First-principles data

* InAs (indium(III) arsenide), cobalt incorporated on the indium sublattice, net charge: -1, number of unpaired electrons: 3: HSE06 (remark: its small supercell probably lowers the symmetry) on-site spring constant k_min of cobalt in the most compliant direction 7.4 eV/Å², intermediate principal value of the onsite force-constant tensor Φ_ii of the cobalt atom 7.4 eV/Å², on-site force constant of Co along the stiffest direction 7.5 eV/Å²